Q: What does r2SCAN+SOC give for W substituting for Hf in HfNb4MoN6 [R3] (1 in 4)?
A: The density of states within about 0.4 eV of the Fermi level is 0.146 states/eV per atom.

Task: estimate the r²SCAN result for a zirconium-on-scandium substitution in Sc2PdAu [P4/mmm] (sublattice concentration 1/16).
Answer: density of states within about 0.4 eV of the Fermi level 0.720 states/eV per atom

Q: What does HSE06+D3(BJ) give for a free-standing 2D crystal of ErSCl [Pmmn] (2L)?
A: The net moment is 1.00 μB per atom.

Q: What does r²SCAN give for the (100) TiCo8 surface [I4/mmm] (t_film = 11.2 Å) (remark: doubtful)?
A: The theoretical band gap is 0.00 eV.

Task: estimate the PBEsol+SOC result for the (100) TiCo2Al surface [Imm2] (t_film = 4.6 Å).
Answer: surface energy 2.67 J/m²

Q: What does LDA give for the (11-20) surface of In5N2PAs2 [R3m] (7.9 Å film)?
A: The theoretical band gap is 0.54 eV.

Q: What does r2SCAN+D3(BJ) give for the (10-10) surface of In3Se [R-3m] (6.8 Å film)?
A: The work function is 4.00 eV.

Q: What does r2SCAN+rVV10 give for SnW3Se8 [P-3m1] (remark: doubtful: the cell and its end members may not have kept one structure)?
A: The energy of mixing from SnSe2 and WSe2 in the P-3m1 structure is 123.1 meV/atom.

Q: What does MACE-MPA-0 (machine-learned potential) give for RbKPt2O4 [Amm2] (remark: without LO-TO splitting)?
A: The top optical phonon is 501 cm⁻¹.

Q: What does HSE06+SOC give for KCrS2 [P-3m1]?
A: The net moment is 0.75 μB per atom.

Q: What does MACE-MPA-0 (machine-learned potential) give for Fe2SN3 [Pm] (remark: doubtful: it relaxed to a cell whose proportions differ from the given one's by over 8%)?
A: The bulk modulus is 91 GPa.

Q: What does PBEsol give for a (110) film of Ti2NbSb (about 10 Å thick (on the ordered crystal's own axes), with As for the outermost Sb)?
A: The mean distance to the nearest neighbour is 2.727 Å, the height between the outermost atoms is 7.521 Å and the distance from a replaced site to the nearest atom of the rest of the film is 2.882 Å.

Q: What does PBEsol give for a neutral H vacancy in K2NaCrH6 [Fm-3m] (30-atom cell)?
A: The net spin moment of the cell is 10 μB and the largest spin moment on one atom is 3.052 μB.

Q: What does AM05 give for Sn substituting for Ge (site 1 of 2) in La8Ge5Te [I-4] (1 in 10) (remark: doubtful: it includes the strain energy of another functional's geometry)?
A: The substitution energy is 0.26 eV.

Task: estimate the MVS result for ScAl3As4S16 [I-4].
Answer: hole mass (harmonic mean over directions) 1.829 m_e

Q: What does PBEsol give for the (100) V7Rh surface [I4/mmm] (t_film = 6.3 Å)?
A: The work function is 4.78 eV.

Task: estimate the HSE06 result for a neutral titanium-site vacancy (6-fold site) in Ti5Ga3 [C2/c] (calculated in a cell of 32 atoms).
Answer: density of states within about 0.4 eV of the Fermi level 0.411 states/eV per atom, spin polarisation near the Fermi level 2.38 %, net spin moment of the cell 17.25 μB and largest spin moment on one atom 0.889 μB

Q: What does PBEsol give for the (001) Ba2HfO4 surface [I4/mmm] (t_film = 20.0 Å)?
A: The surface energy is 0.56 J/m².

Task: estimate the HSE12s result for the (11-20) RaPbTeO6 surface [P312] (t_film = 11.0 Å).
Answer: electron affinity 4.82 eV

Q: What does r²SCAN give for the (001) AgZn4 surface [C2/m] (t_film = 16.5 Å)?
A: The mean distance to the nearest neighbour is 2.622 Å, the distance between the film's outermost nuclei is 15.47 Å and the shortest distance between two atoms is 2.464 Å.

Q: What does PET-OMat-S (machine-learned potential) give for the (100) surface of CrB-type NbB [Cmcm] (8.2 Å film)?
A: The surface energy is 3.44 J/m².

Q: What does AM05 give for Hg3STe2 [Cm]?
A: The volume is 31.8 Å³ per atom.

Task: estimate the rev-vdW-DF2 result for the (10-10) Ca3PdIn3Sn2 surface [P-62m] (t_film = 13.1 Å) (remark: doubtful).
Answer: density of states within about 0.2 eV of the Fermi level 0.520 states/eV per atom

Task: estimate the r²SCAN result for a cadmium-on-lithium substitution in antifluorite Li2S (sublattice concentration 1/32).
Answer: net spin moment of the cell 1 μB and largest spin moment on one atom 0.232 μB

Task: estimate the vdW-DF3-opt1 result for TiNb2 [Cmcm].
Answer: density of states within about 0.2 eV of the Fermi level 1.515 states/eV per atom

Task: estimate the HSE06 result for the (001) Ag2Al surface [C2/c] (t_film = 4.6 Å) (remark: doubtful).
Answer: work function 4.51 eV

Q: What does WC give for FeCoPt6Cu8 [P-1]?
A: The net moment is 0.31 μB per atom.

Q: What does TM give for a sulfur-on-oxygen substitution in CsRbSn2O3 [R-3m] (sublattice concentration 1/12) (remark: doubtful: it includes the strain energy of another functional's geometry)?
A: The substitution energy is 2.08 eV.

Task: estimate the PBEsol result for a ruthenium-on-gold substitution in Nb3Au2 [I4/mmm] (sublattice concentration 1/10).
Answer: substitution energy 0.61 eV

Q: What does r2SCAN0 give for Y3RuO6 [R-3] (remark: doubtful)?
A: The theoretical widest gap near the Fermi level is 3.325 eV.

Task: estimate the PBEsol result for a cobalt-on-ruthenium substitution in NbRuNiAl [I-4m2] (sublattice concentration 1/8).
Answer: lattice constant a 3.993 Å, lattice constant c 6.872 Å, mean distance from the doped site to its 12 nearest neighbours 2.671 Å and change in volume per atom -0.802 %

Q: What does LDA give for the (001) USb surface [Fm-3m] (t_film = 12.2 Å)?
A: The work function is 4.32 eV.